Computed values

r2SCAN ΔSCF on HSE06 geometries gives an N atom (bonded to 1 H at 1.02 Å and 3 Si at 1.79 to 1.91 Å; 3.4 Å from the defect's centre; 3.2 Å into the amorphous Si3N4 from the interface at the metal face (0001) of Al0.25Ga0.75N) at an N vacancy (charge 0; spin moment 1 μB; 3.4 Å into the amorphous Si3N4 from the interface at the metal face (0001) of Al0.25Ga0.75N) in a stack of Si<sub>3</sub>N<sub>4</sub>/Al<sub>0.25</sub>Ga<sub>0.75</sub>N stack with interfaces on the polar Al<sub>0.25</sub>Ga<sub>0.75</sub>N faces (remark: atoms' shifts narrowly missed their lab check; one small model of the interface; the mean of any spin-split line; includes this model's interface dipole) an E<sub>B</sub>(N 1s) − ⟨E<sub>B</sub>⟩(N 1s inside defect-free Al<sub>0.25</sub>Ga<sub>0.75</sub>N) of 2.49 eV. HSE gives substitutional bromine on the oxygen site in bixbyite diindium trioxide (Ia-3, no. 206) (ground-state configuration in each charge state) (remark: the supercell may bias an open shell's anisotropy; not checked against measurements) a ΔE<sub>f</sub> (q = +2, E<sub>F</sub> = E<sub>VBM</sub>) at a hydrostatic volume change ΔV/V<sub>0</sub> = -1.5% of 284 meV, a ΔE<sub>f</sub> (q = +2, E<sub>F</sub> = E<sub>VBM</sub>) at a hydrostatic volume change ΔV/V<sub>0</sub> = +1.5% of -281 meV, a ΔE<sub>f</sub> at -2% biaxial strain in the (001) plane, lowest-energy defect orientation, q = +2, E<sub>F</sub> = E<sub>VBM</sub> of 263 meV, a ΔE<sub>f</sub> at +2% biaxial strain in the (001) plane, lowest-energy defect orientation, q = +2, E<sub>F</sub> = E<sub>VBM</sub> of -429 meV, a change in defect formation energy at -1% strain under uniaxial stress along [110] for charge state +2, most favorable orientation, Fermi level at the VBM of 37 meV and a change in defect formation energy at +1% strain under uniaxial stress along [110] for charge state +2, most favorable orientation, Fermi level at the VBM of -116 meV. rev-vdW-DF2 predicts that Cu5 supported on H-capped Si(110), with a single H atom per top-layer Si atom (most stable configuration found, no reaction with the surface) (remark: the same calculation in r2SCAN+rVV10 missed its lab check; a larger cell may hold a lower, longer shape; rests on an intact structure that is metastable against reacting with the surface) has a binding energy per atom relative to isolated adatoms (positive = bound) of 0.74 eV, an energy cost of splitting off one atom as an isolated adatom of 0.67 eV, a ΔE per atom relative to bulk metal of 1.52 eV, an average energy per atom needed to remove all atoms of the cluster from the surface to vacuum as free atoms of 2.08 eV and a binding energy relative to separate adsorbed clusters of 3 and 2 atoms (positive if bound) of 1.19 eV. B2GP-PLYP-D3(BJ)//ωB97X-D3(BJ) predicts that the gas-phase dissociation SiH3O → SiH3 + O (parent molecule: siloxy radical) (remark: not checked against measurements) has a BDE at 0 K of 4.49 eV. HSE06 on r2SCAN geometries predicts that a hydroxyl's H at interstitial H (charge +1) in a-InGaZnO<sub>4</sub> (remark: such values missed their lab check, which had only other elements; a learned potential made the glass; some sites aren't minima in HSE06; some sites include a lasting rearrangement of the glass) has an unsigned quadrupolar coupling C_Q of the ²H nucleus, average of 61 sites of 0.240 MHz, a smallest absolute ²H quadrupole coupling constant C_Q among 61 sites of 0.116 MHz, a ²H C_Q magnitude (max. of 61 sites) of 0.313 MHz, a 1σ variation over 61 sites in the unsigned ²H NMR quadrupolar coupling C_Q of 0.040 MHz, a mean magnitude of the ²H quadrupolar coupling constant C_Q over the 4 sites whose O is bonded to 1 Ga and 1 Zn of 0.252 MHz and a mean magnitude of the ²H quadrupolar coupling constant C_Q over the 7 sites whose O is bonded to 1 Ga and 2 Zn of 0.243 MHz. r²SCAN predicts that amorphous indium zinc oxide (In:Zn = 1:1 in atomic ratio) with interstitial hydrogen (H bound to a pair of Zn atoms at distances of 1.76 and 1.85 Å, q = 0, no O closer to H than the one at 2.41 Å) (remark: a learned potential made the glass) has a Q<sub>B</sub>(H) of -0.17 e. r²SCAN gives an In atom (bonded to 4 O and 2 H; to 5 O without the defect; 1.88 Å from the defect) at an O vacancy holding two H (charge 0; as two H on metals; the missing O was bonded to 4 In; nearest metals In at 2.1 Å, In at 2.2 Å, In at 2.3 Å, In at 2.3 Å and In at 3.4 Å) in amorphous InGaZnO_x (In/Ga/Zn molar ratio 10/1/1) (remark: not checked against measurements; a learned potential made the glass; with the core hole its sign may differ) an initial-state contribution to the In 1s binding energy shift from the average over In atoms in the defect-free film of 0.08 eV and an initial-state chemical shift of the In 1s XPS binding energy from the same atom's defect-free value of 0.12 eV. ωB97M-V/SMD//B3LYP-D4 with no outer waters gives [ReO<sub>3</sub>F(H<sub>2</sub>O)<sub>2</sub>] in water (singlet state, distorted octahedral geometry) a partial charge on Re from IAO population analysis of 2.23 e, an intrinsic atomic orbital (IAO) partial charge of the F ligand of -0.60 e, an average partial charge on an oxo oxygen atom from intrinsic atomic orbital analysis of -0.65 e, an IAO group charge averaged over the water ligands of 0.16 e and a most positive H atomic charge (IAO) of 0.442 e. HSE06 on r2SCAN+rVV10 geometries gives a bilayer of MoSSe (S-Mo-Se from the bottom) on MoSSe (Se-Mo-S from the bottom) in AbA CbC stacking (sites lettered from the bottom, anions in capitals) (remark: not checked against measurements) a theoretical electronic band gap of 1.47 eV. GGA-PBEsol predicts that monoclinic (P21/c) ZrO2 with Sc on 6.25% of the cation sites and compensating vacancies on 1.56% of the O sites (clamped to the polar phase's (001) plane at +3% biaxial strain, in its own lowest orientation, one quasi-random Zr30Sc2O63 cell) (remark: not checked against measurements) has an ε<sub>r</sub>^S (static, mean) of 20.7, a low-frequency clamped dielectric constant normal to the film, long and twofold axes in-plane of 22.5, a tr(ε<sub>∞</sub>)/3 of 5.23, a lowest principal static dielectric constant at constant strain of 17.9, an intermediate principal value of the clamped static dielectric tensor of 21.6 and a largest principal low-frequency dielectric constant, clamped (fixed strain) of 22.5. rev-vdW-DF2 gives a single C adatom on clean TaC(100) (remark: not checked against measurements) an adatom adsorption energy, E<sub>ads</sub> = E(slab+atom) − E(slab) − E(atom) of -6.382 eV. LAK on r2SCAN geometries predicts that Si3Ge (P-4m2) with Sb on 2.08% of the Si sites (7.5×10²⁰ cm⁻³) (ordered alloy, periodic array of neutral dopants, site beside 2 Si and 2 Ge, at the undoped r2SCAN lattice, site symmetry mm2, no spin-orbit coupling) (remark: the same calculation in HSE06 missed its lab check; another form is close in energy, and other methods may prefer it) has a c-axis optical effective mass of the undoped host at the same electron density in the rigid-band approximation of 0.439 m_0 and a basal-plane (⊥ c) electron conductivity mass of the pristine host under equivalent rigid-band n-type doping of 0.465 m_0. RPBE at r2SCAN's lattice predicts that substitutional carbon on the silicon site paired with substitutional zirconium on the silicon site in α-quartz silicon(IV) oxide (P3<sub>2</sub>21, no. 154) (charge 0, C1 symmetry, local vibrational mode: the highest of 5, in a phonon gap) (remark: its lab check passed, but had no case like this; the structure may be metastable in r2SCAN) has a mode frequency (harmonic) of 987 1/cm. HSE06 ΔSCF on r2SCAN+rVV10 geometries predicts that a C atom (in C2H5S; bonded to 2 H, C and S) of reacted EtSH (split into C2H5S (on Hf) and H (on O)) on clean m-HfO<sub>2</sub>(001) (areal coverage of 0.95 per square nanometer) (remark: not checked against measurements; the surface is metastable, as it has a lower form; other products may be lower) has a core-level C 1s binding-energy shift (relative to C bonded to 2 H, C and S in gaseous EtSH) of -1.11 eV. r²SCAN predicts that the C-doped (10-12)[1-210] symmetric tilt GB in hcp Ru (Ru-site substitution, d = 3.1 Å from the GB plane, GB area per solute 0.69 nm²) (remark: this method missed its lab check) has an energy of the segregated solute minus that of the solute on an interstitial site in bulk Ru of 1.10 eV. HISS gives V_O in a-In-Ga-Zn-O (In:Ga:Zn = 1:4:1) (realization no. 2 of the 174-atom cell, electron chemical potential at the CBM, atomic reference ½O<sub>2</sub>) (remark: a learned potential made the glass; not checked against measurements) a formation plus migration energy for long-range diffusion, from the lowest-energy site, charge state +2 of 5.25 eV.